Q: What does rev-vdW-DF2//r2SCAN+rVV10 give for atomic Cl on bare beta-Si₃N₄(101̄0) (0.76/nm² coverage) (remark: not checked against measurements)?
A: The E_ads (negative for stable adsorption) is -4.70 eV and the energy of adsorption from half an isolated Cl₂ molecule is -3.28 eV.

Task: estimate the RPBE//rev-vdW-DF2 result for the reaction Ru(Me-amd)2(CO)2* + H* → Ru(Me-amd)(CO)2* + HMe-amd* on Ru(10-11) (HMe-amd: N,N'-dimethylacetamidine, Me-amd: N,N'-dimethylacetamidinate) (remark: the saddle is only one stage's, and another may be higher; DFT didn't follow the whole path).
Answer: Ea relative to separately adsorbed reactants 1.42 eV

Q: What does HSE06-D3(BJ)//r2SCAN+rVV10 give for the reaction Sc* + 3 F* + Sn(acac)2(g) → Sc vacancy + ScF2(acac)(g) + SnF(acac)(g) at a top Sc atom (originally bonded to 5 F) on fivefold site of ScF₃(100) (surface area of 1.62 nm² per cell) (remark: r2SCAN+rVV10 missed its lab check on which materials etch; the vacancy's form may be peculiar to r2SCAN+rVV10)?
A: The energy change of the overall reaction per etched atom is 4.67 eV.

Q: What does DFT (r2SCAN) give for the Cl_{O}-Hᵢ associate in monoclinic O₂Zr in P2₁/c, monoclinic (net charge 0, at the O lattice position having 3 Zr atoms 2.05 to 2.16 Å away) (remark: such values missed their lab check)?
A: The initial-state O 1s core-level binding-energy shift relative to the perfect crystal (single atom 3.4 Å from the defect center, lower value of the 2 inequivalent sites at that distance) is -0.13 eV, the initial-state ΔEB(O 1s) w.r.t. perfect crystal (one atom at r = 3.4 Å from defect center, higher-valued of 2 site types at this r) is 0.10 eV, the O 1s initial-state CLS (binding-energy scale, perfect-crystal reference) of one atom at a distance of 3.7 Å from the defect centre is -0.13 eV, the O 1s initial-state CLS (binding-energy scale, perfect-crystal reference) of one atom at a distance of 3.8 Å from the defect centre is 0.02 eV, the initial-state O 1s core-level binding-energy shift relative to the perfect crystal (single atom 4.4 Å from the defect center, lower value of the 2 inequivalent sites at that distance) is 0.21 eV and the initial-state ΔEB(O 1s) w.r.t. perfect crystal (one atom at r = 4.4 Å from defect center, higher-valued of 2 site types at this r) is 0.29 eV.

Q: What does r2SCAN+rVV10 give for one HF molecule in trigonally bonded (sp²) a-BN (at one supercell's bottleneck, ringed by 9 B and 9 N atoms and centred 2.15 Å from the nearest atom of the empty host, with a closest H–N contact of 1.45 Å) (remark: the glass is a bond-switching model; for the intact gas, which may also react with the glass)?
A: The hop distance over the barrier is 3.4 Å, the maximum net host-atom displacement Δr_max for the jump is 0.3 Å, the diffusion barrier of that individual hop from its less stable site, with coarser settings is 0.43 eV and the hopping barrier for that one jump from its deeper minimum, using coarser settings is 0.46 eV.

Task: estimate the HSE06-D3(BJ)//r2SCAN+rVV10 with a CCSD(T) cluster correction result for the etch step (*O)2SiF2 + COF2(g) → (*O)SiF3 + *OCOF (COF2 breaking the Si-O back bond; once the site has reacted with 1 HF) on (101) surface of α-cristobalite SiO₂ with 4.9 fluorine atoms per square nanometer (simulation cell of 1.63 nm²) (remark: r2SCAN+rVV10 missed its lab check on barriers).
Answer: energy barrier from the adsorbed reactants to the transition state 2.17 eV, ETS (relative to separated reactants) 1.95 eV, Ea (reverse) 2.05 eV and largest energy rise from any state to a later one on the reaction profile (overall barrier) 2.17 eV

Q: What does CCSD(T)//ωB97X-D3(BJ) give for the gas-phase reaction e + OsO → O⁺ + Os + 2e (remark: not checked against measurements; some of this molecule's thresholds have a large triples correction; a ground state's spin is unsure; lacks the spin-orbit correction)?
A: The thermochemical threshold Eth(0 K) is 18.48 eV.

Task: estimate the DFT (LDA) result for Sr/Sn co-substituted wurtzite AlN with cation-site fractions of 4.17% Sr and 4.17% Sn (zero stress, one Al₄₄Sr₂Sn₂N₄₈ special quasirandom structure (SQS), single-domain) (remark: not checked against measurements).
Answer: piezoelectric modulus e33 1.67 C m⁻², piezoelectric modulus e31 -0.61 C m⁻², piezoelectric modulus e15 -0.42 C m⁻² and clamped-film piezoelectric coefficient e31,f -1.17 C m⁻²

Task: estimate the HSE06 on r2SCAN geometries result for F-43m InP containing 7.3×10²⁰ cm⁻³ of Sn_In defects (3.7% of In sites) (regular array of uncharged dopant atoms, r2SCAN+rVV10-optimized cell of the undoped host, spin-orbit effects omitted) (remark: not checked against measurements; one dopant per cell can't show mixed charge states).
Answer: n/ND 1

Q: What does transition-state theory on optB88-vdW//r2SCAN+rVV10 give for the reaction [C5H7O2]* + Hf(NMe2)4 → NMe2* + [C5H7O2]Hf(NMe2)3* (Hf(NMe2)4 = tetrakis(dimethylamido)hafnium) at a full inhibitor layer of acetylacetone (enol) (bound by Hacac → C5H7O2* + ½ H2; 3.3 per nm²), less one molecule per cell, on bare Mo(110) surface (A = 1.54 nm², P = 10 Pa) (remark: not checked against measurements; the reference layer relaxed to a lower form; with estimated vibrations)?
A: The common logarithm of the forward reaction rate coefficient (per second, from the adsorbed state) at 250 °C is -2.2.

Task: estimate the ωB97M-V//ωB97X-D3(BJ) result for gaseous MoHCl3⁻ (anion of: trichlorohydridomolybdenum).
Answer: ground-state spin multiplicity (2S + 1) 4

Q: What does PBEsol ΔSCF on r2SCAN+rVV10 geometries give for a Si atom (in Cl2Si2; bonded to Cl and Si, and to 2 Si and 2 Ti of the surface; one of 2 alike) of reacted Si2Cl6 (split into Cl2Si2 (on Si and Ti), 3 × Cl (on Ti) and Cl (on Si and Ti)) on bare C54-TiSi2(001) (coverage 0.64 per nm²) (remark: its lab check passed, but had no case like this; the thin slab distorts; the surface is metastable, as it has a lower form; other products may be lower)?
A: The Si 2p3/2 core-level binding energy relative to EF (calibrated against one experimental peak) is 99.92 eV and the Si 2p3/2 relative binding energy (substrate line set to zero) is 0.76 eV.

Q: What does HISS give for V_O in a-In-Ga-Zn-O (In:Ga:Zn = 1:4:1) (EF at CBM, ½O₂ as reference state, 174-atom structure no. 8) (remark: a learned potential made the glass; not checked against measurements)?
A: The ΔEf(min) + ΔEm(long-range) for charge state +2 is 5.42 eV.

Q: What does binary-encounter-Bethe (BEB) theory on Hartree-Fock orbitals with an ωB97M-V threshold give for gaseous BCl2(dmp) (name: dichloro(3-dimethylaminopropyl)borane) (remark: not checked against measurements)?
A: The σ_ion (total, electron impact, 10 eV) is 0.0441 Å², the σ_ion (total, electron impact, 12 eV) is 0.589 Å², the σ_ion (total, electron impact, 15 eV) is 2.62 Å², the σ_ion (total, electron impact, 20 eV) is 7.46 Å², the σ_ion (total, electron impact, 30 eV) is 14.9 Å² and the σ_ion (total, electron impact, 50 eV) is 21.2 Å².

Task: estimate the LC-ωPBE-D3(BJ)/SMD//B3LYP-D4 result for the aqueous oxidation of the Si-Si bond of SiH(OH)-SiH2 in the ring SiH(OH)(SiH2)4 (a cluster model of amorphous silicon) by H2O2 (3 additional explicit water molecules, 1 M etchant, stepwise oxidation) (remark: this method missed its lab check; the change with temperature is unreliable).
Answer: base-10 logarithm of the per-bond Eyring rate in s⁻¹ at 80 °C and an etchant concentration of 1 mol L⁻¹ -4.5

Task: estimate the ωB97M-V//ωB97X-D3(BJ) result for MoHF → MoH + F (gas phase) (remark: not checked against measurements).
Answer: dissociation energy at 0 K 5.09 eV

Task: estimate the DFT (r2SCAN) result for polar orthorhombic (Pca21) HfO2 with La on 6.25% of the cation sites and compensating vacancies on 1.56% of the O sites (stress-free, one quasi-random Hf30La2O63 cell).
Answer: mean static relative permittivity at constant strain 22.8, εa at fixed strain (static, long axis) 20.4, strain-clamped static dielectric constant εbb 24.0 and static dielectric constant parallel to the polarization axis c at constant strain 23.8

Q: What does RPBE//rev-vdW-DF2 give for the reaction Al(CH3CH(CH2)CH3)2(Cp)* → Al(CH3CH(CH2)CH3)2* + (Cp)* on Al-terminated Al3Ti(110) (remark: the reactant is unbound in this method, so this means little)?
A: The activation barrier relative to the adsorbed reactant is 0.67 eV.

Q: What does hybrid DFT (HSE06) give for an O vacancy near the interface of amorphous Al₂O₃ on bixbyite In₂O₃(001) (2.4 Å into the bixbyite In2O3 from interface 1, total charge +2, reaction: H in the O vacancy + H on a nearby anion → the vacancy + H2) (remark: one path at one site in one model; not checked against measurements)?
A: The ETS − EFS is 0.17 eV.

Q: What does DFT (r2SCAN) give for a Ga atom (with a share of the trapped electrons; neighbours O at 1.88, 1.88 and 1.92 Å; nearest metal In at 2.68 Å; 1.49 Å from the defect) at an O vacancy (charge 0; the missing O was bonded to 2 In and 2 Ga; nearest metals Ga at 1.5 Å, In at 1.9 Å, In at 2.3 Å, Ga at 2.5 Å and Ga at 3.4 Å) in amorphous indium-gallium oxide (1:2 In:Ga) (remark: a learned potential made the glass)?
A: The gain ΔNs in sphere-integrated s-state occupation, referenced to the same atom in the defect-free system is 0.09.

Q: What does scalar-relativistic LDA give for an isolated pair of neutral Kr and Cd atoms (lowest electronic state found, relative to the separate atoms) (remark: not checked against measurements)?
A: The energy relative to the separated atoms at R = 1.3 Å is 57.08 eV, the energy relative to the separated atoms at R = 1.4 Å is 38.82 eV, the energy relative to the separated atoms at R = 1.5 Å is 26.61 eV, the energy relative to the separated atoms at R = 1.6 Å is 18.35 eV, the energy relative to the separated atoms at R = 1.8 Å is 8.890 eV and the energy relative to the separated atoms at R = 2 Å is 4.414 eV.

Q: What does LAK on r2SCAN geometries give for an In atom (bonded to 6 O; 3.60 Å from the defect) at interstitial H (charge -1; as H on metal; nearest metals Ga at 1.6 Å, Zn at 1.8 Å, Ga at 3.0 Å, Zn at 3.2 Å and Ga at 3.3 Å) in a-InGaZnO₄ at a low density of 5.24 g/cm³ (remark: such values missed their lab check, which had only other elements; a learned potential made the glass; usually not the lowest form at this charge; the sign means little, as η is near 1)?
A: The ¹¹⁵In nuclear quadrupole coupling constant (C_Q) is -142 MHz.

Q: What does ωB97M-V//ωB97X-D3(BJ) give for the gas-phase reaction HfCpCl3 + cyclo[OSiH2OSiH2OSiH2] → Hf(OSiH2OSiH2OSiH2Cl)CpCl2 (second reactant: a molecular model of a siloxane ring of three Si; surface modeled: silica) (remark: not checked against measurements)?
A: The molar reaction enthalpy ΔrH at T = 298 K is -20.9 kJ/mol, the reaction free energy ΔG at 100 °C and 1 bar is 42.6 kJ/mol, the reaction free energy ΔG at 200 °C and 1 bar is 61.1 kJ/mol, the reaction free energy ΔG at 300 °C and 1 bar is 79.5 kJ/mol and the reaction free energy ΔG at 400 °C and 1 bar is 98.0 kJ/mol.

Task: estimate the hybrid DFT (HSE06) result for V_O in an Mo(110)/m-HfO₂(010)/Mo(110) stack (2.2 angstrom from the electrode's outer atomic plane at interface no. 2, bonding partners 2 Hf and 1 Mo, 9.4×10¹³ per square centimetre) (remark: one site in one model).
Answer: electron transfer to the electrode from the defect (QTAIM/Bader), number of electrons 0.77